Simulation summary

formula	symmetry	method	remark	heat of formation [eV atom⁻¹]
ordered GaAs0.8Sb0.2	Cm	DFT (PBEsol)	-	-0.26
LiClF	I4/mmm	PET-MAD-S 1.6 (machine-learned potential)	-	-1.94
NaGaSi	P4/nmm	WC	-	-0.06
Ti2MoHfS8	P3m1	r2SCAN+rVV10	-	-1.42
CrVB	Ima2	r2SCAN meta-GGA	-	-0.43
Pb7Pd5	I4mm	r2SCAN+rVV10	-	-0.24
lithium niobate-type ZnGeO3	-	DFT-LDA	doubtful: it includes the strain energy of another functional's geometry	-1.88
RbVCl6	C2/m	DFT (PBEsol)	-	-1.31
HfAlC2	P4/mmm	r2SCAN-L	-	-0.19
Pt2B	P6_3/mmc	DFT-LDA	-	-0.19
In2SbTe	P4/mmm	DFT-LDA	-	-0.19
ZnCd6Se3Te4	R3m	HSE06 hybrid DFT	-	-0.66
GaPt2Mg	P4/mmm	PET-MAD-S 1.6 (machine-learned potential)	-	-0.81
PdPt7	Fm-3m	DFT (PBEsol)	-	-0.01
WPtNi2	I-4m2	RPA@r2SCAN	-	-0.16
InSc2N	P6_3/mmc	AM05	doubtful: it includes the strain energy of another functional's geometry	-1.23
GaZr2N	R-3m	r2SCAN+rVV10	-	-1.28
TlSr2IO6	R3	r2SCAN+D3(BJ)	-	-1.75
NbHf3C2N2	Cmmm	DFT-LDA	-	-1.49
Sn2PtNi	P-3m1	DFT (PBEsol)	-	-0.47
Al3ScSi2O10	Pnn2	r2SCAN meta-GGA	-	-3.26
Ra2ZnTeO6	Fm-3m	DFT (PBEsol)	-	-2.01
SrIr2In2	I4/mmm	r2SCAN meta-GGA	-	-0.44
Pt8MoCrV2	Fmmm	DFT (PBEsol)	not the ground state	-0.44
Rb3AsSe4	I-43m	r2SCAN meta-GGA	-	-0.96
BaSrRu4Ge2AsP	Amm2	PET-OMAD-S (machine-learned potential)	-	-0.64
In3Zn3Pt2PdZr3	Imm2	HSE06 hybrid DFT	-	-0.64
AgCdTa	P4/nmm	HSE06 hybrid DFT	doubtful: it includes the strain energy of another functional's geometry	0.10
TiTa3N2	P3m1	WC	doubtful: it includes the strain energy of another functional's geometry	-1.10
ZrCuPdAl	F-43m	r2SCAN+D3(BJ)-ATM	-	-0.62
ZnCsP	P6_3/mmc	WC	-	-0.42
Mo3Ti	Immm	DFT (PBEsol)	-	-0.15